Simulation summary

| compound | space group | case | theory | result |
|---|---|---|---|---|
| Al$_{3}$As$_{2}$Sb | I$\bar{4}$m2, no. 119 | biaxially strained by +1.5% in the (110) plane | DFT (PBEsol) | lowest optical phonon at the zone centre (negative if imaginary) 68.35 cm⁻¹; mean lattice thermal conductivity at 300 K 33.76 W/(m K); lattice thermal conductivity across the c axis at 300 K 38.29 W/(m K); mean lattice thermal conductivity at 300 K with a single isotope of each element 34.20 W/(m K) |
| SnSiO4 | Cmmm | +3% shear strain between [001] and [010] | DFT (r2SCAN) | lowest optical phonon at the zone centre (negative if imaginary) 149.2 cm⁻¹; mean lattice thermal conductivity at 300 K 27.37 W/(m K); mean lattice thermal conductivity at 300 K with a single isotope of each element 28.41 W/(m K) |